First-principles data

According to PBEsol + Landauer transport, the Mo/Ti$_{3}$SiN$_{4}$/Mo via interface, bcc (110) on both sides, with ≈10 Å of melt-quenched Ti$_{3}$SiN$_{4}$ (best of 3 small samples by total energy, bottom/middle/top order, close-packed rows ∥ close-packed rows) (remark: the same calculation in r2SCAN missed its lab check on sharp joins of pure metals; a learned potential made the glass) has an area-normalized resistance of 4.82 fΩ m², an average reflection probability R of 85.2 % and a Landauer G/A of 0.1768 ×10¹⁵ S/m².